cubic Hf3MgN4 (Pm-3m, No. 221) by DFT (r2SCAN) → phonon-limited resistivity at 300 K 16.2 μΩ cm
hexagonal AlB4Dy (P6/mmm, No. 191) by DFT (r2SCAN) → phonon-limited resistivity at 300 K 14.5 μΩ cm